First-principles data

At the HSE06 hybrid DFT level, Ga3 In2 N6 Sc1 in Pm, No. 6 shows a calculated E<sub>gap</sub> of 1.71 eV.

According to GGA-PBE, O4 Ti1 V1 (010) in Cmmm, No. 65 (9.9 Å slab) has a calculated E<sub>gap</sub> of 0.00 eV.

According to GGA-PBE, Al2 As1 Bi1 (11-20) in P3m1, No. 156 (10.7 Å slab) has a calculated E<sub>gap</sub> of 0.77 eV.

According to AM05, alpha-Sn (111) in Fd-3m, No. 227 (11.5-Å-thick slab passivated with hydrogen) (remark: doubtful: so small a gap may close between the k-points) has a calculated E<sub>gap</sub> of 0.05 eV. When bulk Sn (α (gray tin), Fd-3m) is measured, the band gap is 0.0 eV (zero-gap).

According to HSE06@PBE, ordered In<sub>0.5</sub>Ga<sub>0.5</sub>S in P3m1, No. 156 has a calculated E<sub>gap</sub> of 1.72 eV.

According to GGA-PBE, Cu1 Sc1 Te2 in P3m1, No. 156 has a calculated E<sub>gap</sub> of 0.24 eV.

According to GFN1-xTB (tight binding), C6 Ge5 Si1 in P31m, No. 157 has a calculated E<sub>gap</sub> of 3.44 eV.

At the PBEsol+U level, Cu2 O1 (111) in Pn-3m, No. 224 (4.9 Å slab) shows a calculated E<sub>gap</sub> of 1.11 eV. In the lab, bulk Cu2 O1 (Pn-3m) shows a band gap of 2.1 eV (direct).

At the GGA-PBEsol level, In1 Ti1 (11-20) in P-6m2, No. 187 (9.3 Å slab) shows a calculated E<sub>gap</sub> of 0.00 eV.

According to DFT-LDA, the (010) surface of Pd2SiGe in Pmc21 (6.2 Å film) has a calculated E<sub>gap</sub> of 0.00 eV.

According to HSE06@PBE, Al1 As3 Ga2 in Cmc2<sub>1</sub>, No. 36 has a calculated E<sub>gap</sub> of 1.72 eV.

At the r²SCAN+rVV10 level, o-HfO<sub>2</sub> (100) in Pca2<sub>1</sub>, No. 29 (10.5 Å slab) shows a calculated E<sub>gap</sub> of 4.60 eV. Experimentally, bulk HfO2 (phase not stated) has a band gap of 5.8 eV (approximate value).

At the GFN1-xTB (tight binding) level, C12 Nb2 Si9 Ta1 in P31m, No. 157 shows a calculated E<sub>gap</sub> of 0.00 eV.

At the HSE06 hybrid DFT level, Ni1 Ru1 Si2 (100) in P2<sub>1</sub>, No. 4 (13.7 Å slab) shows a calculated E<sub>gap</sub> of 0.00 eV.

At the PW91 level, Al2 Cl3 F3 in Fmmm, No. 69 shows a calculated E<sub>gap</sub> of 2.31 eV.

At the HSE03 level, an ultrathin sheet of Hf1 S1 Se1 in P-3m1, No. 164 (1 ML) shows a calculated E<sub>gap</sub> of 1.26 eV.

At the HSE06@PBE level, Al1 N1 (10-10) (10.7 Å slab) shows a calculated E<sub>gap</sub> of 3.97 eV. Experiment gives bulk Al1 N1 (wurtzite, P63mc) a band gap of 6.28 eV (300 K).

At the HSE06@PBE level, the (11-20) surface of KAsF6 in R-3 (3.7 Å film) shows a calculated E<sub>gap</sub> of 8.37 eV.

According to DFT-LDA, the (11-20) surface of MnTiSb2 in P-3m1 (4.0 Å film) has a calculated E<sub>gap</sub> of 0.00 eV.

According to GGA-PBE, Li2PdAl in F-43m has a calculated E<sub>gap</sub> of 0.00 eV.

At the r2SCAN meta-GGA level, the (010) surface of CdP2 in Pna21 (8.2 Å film) shows a calculated E<sub>gap</sub> of 0.89 eV. Measurements on bulk CdP2 (phase not stated) find a band gap of 1.93 eV (approximate).

At the r²SCAN+D3(BJ)-ATM level, ordered Cs<sub>3.5</sub>K<sub>2.5</sub>InAs<sub>3</sub> in Pm, No. 6 shows a calculated E<sub>gap</sub> of 0.76 eV.

According to r2SCAN meta-GGA, diamond-cubic Ge in Fd-3m has a calculated E<sub>gap</sub> of 0.35 eV.

At the GGA-PBEsol level, Cu1 Ga1 S1 Te1 (11-20) in R3m, No. 160 (4.0 Å slab) shows a calculated E<sub>gap</sub> of 1.70 eV.